Task: estimate the r2SCAN meta-GGA result for orthorhombic Ti2TaO2N (space group Pmm2).
Answer: ρ 8.43 g/cm^3, energy above the convex hull of competing phases 65 meV atom⁻¹, energy of cohesion 6.94 eV atom⁻¹ and D(EF) 0.10 per eV per atom

Q: What does r2SCAN meta-GGA give for ScTiC (space group Pmmn)?
A: The calculated Eg is 0.00 eV.

Q: What does r2SCAN meta-GGA give for orthorhombic Ni2ZnGe3 (space group C2221)?
A: The ρ is 7.75 g/cm^3, the energy above the convex hull of competing phases is 44 meV atom⁻¹, the energy of cohesion is 3.88 eV atom⁻¹ and the D(EF) is 0.29 per eV per atom.

Q: What does r2SCAN+rVV10 give for monoclinic AgReTe4(001) (space group P21/c)?
A: The surface energy is 0.74 J m-2.

Q: What does HSE06+D3 give for rhombohedral ordered Cd0.5Zn0.5Te (space group R3m)?
A: The V/N is 30.4 Å^3/atom.

Q: What does r2SCAN+rVV10 give for orthorhombic Sc4GeSi2Te (space group Cmcm)?
A: The shear modulus is 54 GPa and the Young's modulus E is 132 GPa.

Q: What does r2SCAN+rVV10 give for orthorhombic Lu2CdSe4 (space group Pnma)?
A: The ρ is 6.92 g/cm^3, the energy above the convex hull of competing phases is 35 meV atom⁻¹ and the energy of cohesion is 4.72 eV atom⁻¹.
Experimentally, Lu2CdSe4 (spinel, Fd-3m) has a density of 6.76 g/cm³ (X-ray density).

Q: What does r2SCAN meta-GGA give for tetragonal NaLi5Co8Al10 (space group P4mm)?
A: The shear modulus is 30 GPa and the Young's modulus E is 69 GPa.